Calculated properties

Ga dangling bond with two Sb and one O back-bond near the Al$_{2}$O$_{3}$/Ga-terminated GaSb(001) interface, 0.2 Å into the GaSb from interface 1, the upper cation-terminated (001) face of GaSb against Al2O3, total charge +1, reaction: Ga-H + H on an anion → bare Ga + H2
functional: r²SCAN + harmonic transition-state theory
remark: one path at one site in one model; only H's modes are counted, with one too many at the saddle; no tunnelling; not checked against measurements
deuterium kinetic isotope effect (k$_{H}$/k$_{D}$) for the backward reaction at 125 °C: 1.4
deuterium kinetic isotope effect (k$_{H}$/k$_{D}$) for the backward reaction at 400 °C: 1.4

a regular Al-O bond near the interface of Al2O3 on As-terminated In0.5Ga0.5As(001), 1.0 Å into the amorphous Al2O3 from interface 1, the upper As-terminated (001) face of In0.5Ga0.5As against Al2O3, total charge 0, reaction: Al-O + NH3 → Al-NH2 + H-O
functional: r²SCAN + harmonic transition-state theory
remark: one path at one site in one model; the bonds that change differ from those named; an end point may not be fully relaxed; the products have a lower arrangement; only H's modes are counted; no tunnelling; not checked against measurements
deuterium kinetic isotope effect (k$_{H}$/k$_{D}$) for the backward reaction at 125 °C: 3.1
deuterium kinetic isotope effect (k$_{H}$/k$_{D}$) for the backward reaction at 400 °C: 2.2

dangling bond of Si3≡Si• type near the Si(001)/HfO$_{2}$ interface, 0.7 Å into the Si from interface 2, the lower (001) face of Si against HfO2, total charge 0, reaction: Si• + HF → Si-F + H
functional: r²SCAN + harmonic transition-state theory
remark: one path at one site in one model; the released atom ends up bonded, not free; more than one step, with one saddle converged; a carrier stays in the bands, so the reacting atoms have another charge; only H's modes are counted; no tunnelling; not checked against measurements
deuterium kinetic isotope effect (k$_{H}$/k$_{D}$) for the backward reaction at 125 °C: 2.1
deuterium kinetic isotope effect (k$_{H}$/k$_{D}$) for the backward reaction at 400 °C: 1.7

an O vacancy near the interface of SiO2 on relaxed Si0.25Ge0.75(001), 0.1 Å into the Si0.25Ge0.75 from interface 1, total charge 0, reaction: Si-Si + HF → Si-F + H-Si
functional: r²SCAN + harmonic transition-state theory
remark: one path at one site in one model; an end point may not be fully relaxed; the path dips below its end; only H's modes are counted; no tunnelling; not checked against measurements
deuterium kinetic isotope effect (k$_{H}$/k$_{D}$) for the backward reaction at 125 °C: 2.3
deuterium kinetic isotope effect (k$_{H}$/k$_{D}$) for the backward reaction at 400 °C: 1.8